Computed values

CaZnO₂ (calcium zinc oxide) (No. 62)
functional: HSE06
computed least direct gap: 3.80 eV
computed band gap with spin-orbit coupling: 3.76 eV

BaSrReN₃ (barium strontium rhenium nitride) (No. 194)
functional: HSE06
computed least direct gap: 3.69 eV
computed band gap with spin-orbit coupling: 3.51 eV
computed least direct gap with spin-orbit coupling: 3.62 eV

KBaPuBr6 (P42nm)
functional: r2SCAN+U
computed least direct gap: 2.04 eV
computed band gap with spin-orbit coupling: 1.80 eV

Cs₄P₃ (cesium phosphide) (No. 63)
functional: HSE06
computed least direct gap: 1.01 eV

CsLa(CO3)2 (C2/c)
functional: r²SCAN
computed least direct gap: 4.83 eV

AgScSeS (No. 160)
functional: HSE06
computed least direct gap: 2.75 eV
computed band gap with spin-orbit coupling: 1.84 eV

Ba2Cu2NiF12 (P-1)
functional: HSE06
computed least direct gap: 1.54 eV

CsTlCeCl₆ (cesium thallium cerium chloride) (No. 163)
functional: HSE06
computed least direct gap: 2.63 eV
computed band gap with spin-orbit coupling: 2.49 eV
computed least direct gap with spin-orbit coupling: 2.49 eV